First-principles data

| Compound | Symmetry | System | Theory | Result |
|---|---|---|---|---|
| EuC2 | I4/mmm | - | mBEEF | density of states within about 0.2 eV of the Fermi level 1.827 states/eV per atom; mean Fermi velocity 0.566 10⁵ m/s; spin polarisation near the Fermi level 95.89 %; largest spin moment on one atom 6.621 μB |
| Ta<sub>2</sub>Si | I4/mcm, tetragonal | +2.4% (110) biaxial strain, out-of-plane dimension fixed | r2SCAN+rVV10 | density of states within about 0.2 eV of the Fermi level 0.517 states/eV per atom |
| ordered W<sub>0.4</sub>Mo<sub>0.6</sub> | I4/mmm, tetragonal | - | PBEsol | density of states within about 0.2 eV of the Fermi level 0.549 states/eV per atom; Drude plasma energy (mean over directions) 8.044 eV; Drude plasma energy (in the basal plane) 8.083 eV; Drude plasma energy (along c) 7.967 eV; resistivity times mean free path, ρλ (mean over directions) 6.839 10⁻¹⁶ Ω m²; resistivity times mean free path, ρλ (in the basal plane) 6.779 10⁻¹⁶ Ω m² |
| W3TiC4 | P-6m2 | - | HISS | density of states within about 0.2 eV of the Fermi level 0.227 states/eV per atom; spin polarisation near the Fermi level 41.62 %; largest spin moment on one atom 0.361 μB |
| Au3Cu | Pm-3m | -1.5% uniaxial strain along [111] | LDA (VWN) | density of states within about 0.2 eV of the Fermi level 0.312 states/eV per atom; mean Fermi velocity 8.496 10⁵ m/s |
| Mg2ZnBi2 | P3m1 | - | HSE06 | density of states within about 0.2 eV of the Fermi level 0.091 states/eV per atom |
| TaMo<sub>3</sub> | Cmcm, orthorhombic | - | HSE06 | density of states within about 0.2 eV of the Fermi level 0.356 states/eV per atom |
| ReB<sub>2</sub> | R-3m, rhombohedral | - | LDA+SOC | density of states within about 0.2 eV of the Fermi level 0.289 states/eV per atom |
| HfCoGe<sub>2</sub> | P4/nmm, tetragonal | - | PBEsol | density of states within about 0.2 eV of the Fermi level 0.524 states/eV per atom |
| BaIn<sub>2</sub>Ga<sub>2</sub> | I4/mmm, tetragonal | at 4 gigapascals | MS1 | density of states within about 0.2 eV of the Fermi level 0.209 states/eV per atom |
| VNbCSn | P-3m1, trigonal | - | PBEsol | density of states within about 0.2 eV of the Fermi level 0.571 states/eV per atom; shear modulus (Hill average) 87.15 GPa; Young's modulus (Hill average) 222.7 GPa; elastic constant C11 276.1 GPa; elastic constant C12 110.2 GPa; elastic constant C13 113.6 GPa |
| LaPdSi | I4<sub>1</sub>md, tetragonal | - | PBEsol | density of states within about 0.2 eV of the Fermi level 0.620 states/eV per atom; shear modulus (Hill average) 32.12 GPa; Young's modulus (Hill average) 87.29 GPa; elastic constant C11 145.4 GPa; elastic constant C12 70.99 GPa; elastic constant C13 83.40 GPa |
| V3AgCu | I4mm | - | LDA | density of states within about 0.2 eV of the Fermi level 0.819 states/eV per atom |
| GeSi5C2 | Amm2 | at 1.5 GPa | GFN1-xTB (tight binding) | density of states within about 0.2 eV of the Fermi level 0.152 states/eV per atom |
| HfNbSe3Te | P3m1 | - | r2SCAN+rVV10 | density of states within about 0.2 eV of the Fermi level 0.497 states/eV per atom |
| TaTi<sub>3</sub> | I4/mmm, tetragonal | - | PBEsol+SOC | density of states within about 0.2 eV of the Fermi level 1.644 states/eV per atom; mean Fermi velocity 2.655 10⁵ m/s |
| Al<sub>4</sub>NSb<sub>3</sub> | I-42m, tetragonal | +1.5% strain applied along the [110] axis | PBEsol | density of states within about 0.2 eV of the Fermi level 0.086 states/eV per atom; energy relative to the unstrained cell 1.427 meV/atom; uniaxial stress, positive in tension 1.327 GPa |
| ZnRuAs | P4/nmm, tetragonal | - | LDA | density of states within about 0.2 eV of the Fermi level 0.434 states/eV per atom |
| AgNi<sub>2</sub>Ga | P4/mmm, tetragonal | cell parameters taken from PdNi<sub>2</sub>Ga | LAK | density of states within about 0.2 eV of the Fermi level 0.360 states/eV per atom; mean Fermi velocity 3.560 10⁵ m/s; largest spin moment on one atom 0.000 μB |
| Cd<sub>2</sub>PbSSeTe | I4mm, tetragonal | - | PBEsol | density of states within about 0.2 eV of the Fermi level 0.266 states/eV per atom; shear modulus (Hill average) 24.09 GPa; Young's modulus (Hill average) 63.72 GPa; elastic constant C11 89.58 GPa; elastic constant C12 52.62 GPa; elastic constant C13 37.99 GPa |
| TiAl7 | Fm-3m | - | PBEsol | density of states within about 0.2 eV of the Fermi level 0.655 states/eV per atom; shear modulus (Hill average) 36.96 GPa; Young's modulus (Hill average) 98.21 GPa; elastic constant C11 139.0 GPa; elastic constant C12 73.70 GPa; elastic constant C44 40.14 GPa |
| CoCuAl<sub>2</sub> | Pmc2<sub>1</sub>, orthorhombic | - | HSE06 | density of states within about 0.2 eV of the Fermi level 0.270 states/eV per atom |
| TiV<sub>2</sub>Cr | P4/mmm, tetragonal | - | WC | density of states within about 0.2 eV of the Fermi level 1.605 states/eV per atom; mean Fermi velocity 2.870 10⁵ m/s |
| Sc<sub>4</sub>Sb<sub>3</sub>Se | Pm-3m, cubic | - | HSE06 | density of states within about 0.2 eV of the Fermi level 0.237 states/eV per atom |